1. GeTe$_2$ (germanium ditelluride) (space group P$\bar{3}$m1): vdW-DF3-opt2 electronic DOS in a window of about ±0.4 eV centered on the Fermi energy 0.636 states/eV per atom
2. Ru2PtGa4 (space group I4/mmm): BEEF-vdW mean atomic volume 15.9 Å^3/atom